First-principles data

With AMSET without the carriers' screening of phonons (r2SCAN's bands fitted to HSE06's, with spin-orbit coupling), we obtain for Co3IrGe3Sb6Te3 (R-3) (temperature: 300, bands: hse06, carriers: electrons, doping: 19) an n-type Seebeck coefficient S (10¹⁹ cm⁻³, 300 K, AMSET) of -271 uV/K, an AMSET-calculated power factor (PF) at room temperature, maximised over electron concentration of 27.5 μW/(cm K²), an n-type PF_max at room temperature (AMSET, best axis) of 34.7 μW/(cm K²), a best-to-worst-axis S²σ ratio at room temperature from AMSET, at the electron concentration that maximizes the best-axis S²σ of 1.5 and a maximum figure of merit zT under electron doping at room temperature using an assumed lattice thermal conductivity of 0.52.